We ran rev-vdW-DF2 on an ordered monolayer of the phosphonic acid C12H24F3O3P (R-PO(OH)2 → RPO3H* + ½ H2, R = 12,12,12-trifluorododecyl) on pristine NiAl(110) (coverage 3.46 molecules nm⁻², 2 per surface cell) (remark: not checked against measurements) and found that its reaction energy per molecule (from the uncoated surface and the gas, negative if favourable) is -3.23 eV, its reaction energy per area (from the uncoated surface and the gas, negative if favourable) is -11.2 eV/nm² and its work function of the uncoated surface is 4.92 eV.
We ran HSE06 on a boron atom occupying an aluminum lattice site adjacent to interstitial nitrogen in wurtzite aluminum nitride (No. 186) (charge +1, spin 1, about Cs symmetry, nucleus: Al with 4 N at 1.87 to 1.90 Å, 4.2 Å from the atom with the most spin, mean of 2 alike) (remark: the ground state is unsure; the isotropic part lacks core polarization) and found that its principal ²⁷Al hyperfine value (smallest in size) is 5.89 MHz, its principal ²⁷Al hyperfine value (middle in size) is 5.95 MHz and its principal ²⁷Al hyperfine value (largest in size) is 8.54 MHz.